According to HSE06+D3, triclinic TaSe₂I₂ (#2) has a theoretical min. direct gap of 1.66 eV, a ρ of 7.04 g/cm3 and an energy above the lowest-energy combination of other phases of 16 meV atom⁻¹.